Calculated properties

DFT-r2SCAN predicts that hexagonal cobalt carbodiimide [P63/mmc, #194] (-2% (0001) biaxial strain) has a DOS within ~0.2 eV of EF of 0.325 states/eV per atom, a strain-induced change in total energy of 5.880 meV atom⁻¹ and a direction-averaged in-plane stress σip (positive for tension) of -5.472 GPa. DFT-PBEsol gives Ti5AlC2 [P-6m2] a lowest Γ-point phonon frequency excluding acoustic modes (imaginary reported as negative) of 86.31 cm^-1, a phonon resistivity ρph perpendicular to c at T = 300 K of 21.67 micro-ohm cm, a ρc (phonon-limited, 300 K) of 185.5 micro-ohm cm, a λe-ph of 0.727 and a conduction-electron mean free path at 300 K of 7.639 nm. DFT-PBEsol predicts that triclinic SrCaSb4 [P-1, #2] (+1% (001) biaxial strain) (remark: without LO-TO splitting) has a highest phonon wavenumber at q = 0 (without LO–TO splitting) of 170 cm^-1. PET-OMAD-S (machine-learned potential) predicts that ScLaAl2Si2 [P-3m1] has a C44 of 58.03 GPa, a polycrystalline Poisson's ratio ν (Hill average) of 0.276, an aggregate compressional wave velocity VP of 5.767 km/s, a S-wave velocity of the polycrystalline material of 3.207 km/s and a Debye temperature ΘD from the average sound velocity of 393.1 K.